DFT results

C (Fd-3m), interstitial Ti | DFT-r2SCAN (remark: the spin is unsure; a lower state may be missing) | Ti local moment for q = -1 (PAW sphere) 0.27 μ_B
orthorhombic Ta₃N₅, Tiᵢ center | DFT-r2SCAN (remark: the spin is unsure; a lower state may be missing) | Ti local moment for q = +2 (PAW sphere) 1.10 μ_B | Ti local moment for q = +1 (PAW sphere) 0.59 μ_B